DFT results

Compound & Case & Method & avg. d(Sn–N_ring) [Å] & ⟨r(Sn–O$_{OH}$)⟩ [Å] & Average Sn–OH₂ bond length [Å] & Number of hydrogen bonds accepted from the solute by outer-shell water molecules & Number of HOH···solute hydrogen bonds from the outer waters \\
\hline
[Sn(C$_6$H$_5$N$_3$)(OH)(H$_2$O)$_2$]+ (solvent: water) & seesaw, singlet, ligand bound by 1 ring N, protonated at ring N; ligand, in any protonation state: benzotriazole & B3LYP-D4/C-PCM with 12 explicit outer waters & 2.439 & 2.109 & 2.479 & 6 & 5 \\